First-principles data

zincblende gallium monoarsenide (F-43m, No. 216), V_{Ga}-N_{As} complex, charge -1, spin 1, about Cs symmetry, nucleus: As with 3 Ga at 2.44 to 2.47 Å, 3.61 Å from the atom with the most spin
functional: r²SCAN on HSE06 geometries
⁷⁵As NQCC: 39.2 MHz
atomic spin population (Voronoi partitioning): 0.240 electrons